PBE run on MnP-type NiSi (Pnma), (100) surface, 10.2 Å film (remark: doubtful: it includes the strain energy of another functional's geometry) finished: surface energy σ = 2.13 J m⁻²